{"compound": "monoclinic Al3 Ga1 N4", "space_group": "#6", "system": "Pm ordered phase, 33% dissimilar pairs", "method": "LDA", "remark": "doubtful: it includes the strain energy of another functional's geometry", "formation enthalpy [eV per atom]": -1.52}
{"compound": "orthorhombic mercury titanate (HgTiO3)", "space_group": "#74", "method": "PBEsol", "remark": "doubtful", "directional harmonic mean hole mass ⟨1/mh*⟩⁻¹ [m₀]": 2.052}
{"compound": "tetragonal titanium(IV) oxide (TiO2)", "space_group": "#137", "method": "HSE06", "calculated energy band gap [eV]": 3.98, "experimental value": "TiO2 (anatase, I41/amd): band gap = 3.2 eV (bulk value)"}
{"compound": "CuCdC2O6", "space_group": "R-3", "method": "WC", "remark": "doubtful: it includes the strain energy of another functional's geometry", "formation enthalpy [eV per atom]": -1.14}
{"compound": "trigonal C2 Ge2 Si3 Sn1", "space_group": "#156", "method": "rSCAN", "remark": "doubtful: it includes the strain energy of another functional's geometry", "formation enthalpy [eV per atom]": 0.43}
{"compound": "tetragonal Al2 Pb1", "space_group": "#139", "method": "PET-OMAD-S (machine-learned potential)", "remark": "doubtful: it relaxed to a cell whose proportions differ from the given one's by over 8%", "compression modulus [GPa]": 55}
{"compound": "orthorhombic BST 50/50 (BaSrTi2O6)", "space_group": "#38", "method": "PBE", "longest Sr–neighbour distance in the first coordination sphere [Å]": 3.037}
{"compound": "tetragonal Al1 In1 Pt5", "space_group": "#123", "method": "PET-OMat-S (machine-learned potential)", "compression modulus [GPa]": 175}
{"compound": "cubic Ag1 Mg1 Zn2", "space_group": "#225", "system": "external pressure of 12 GPa", "method": "PBEsol", "density of states within about 0.2 eV of the Fermi energy [states/eV per atom]": 0.201, "average electron speed at the Fermi level [10⁵ m/s]": 13.16}
{"compound": "cubic dicesium sulfide (Cs2S)", "space_group": "#225", "method": "GW (G0W0 from PBE)", "calculated min. direct gap [eV]": 3.801}
{"compound": "rhombohedral Al1 In1 Mg1 O4", "space_group": "#160", "system": "under uniaxial strain of -2.4% in the [0001] direction", "method": "SevenNet-l3i5 (machine-learned potential)", "E_strained − E_unstrained [meV atom⁻¹]": 3.926, "uniaxial stress (tension positive) [GPa]": -4.514}
{"compound": "Cr2MoO9", "space_group": "P-3m1", "method": "PBE", "theoretical density [g/cc]": 3.817, "average distance from each atom to its closest neighbor [Å]": 1.820, "unit-cell parameter a [Å]": 5.205, "cell length c [Å]": 6.378, "mean Cr-site bond distance (CN = 6) [Å]": 1.813}